First-principles data

We ran DFT-r2SCAN on cubic Ir4ScY in F-43m and found that its λ at the reflectance dip is 740 nm and its R at the reflectance dip is 60 %.

We ran DFT-r2SCAN on monoclinic Bi3SrBa4O12 in C2/m and found that its λ at the reflectance dip is 460 nm and its R at the reflectance dip is 13 %.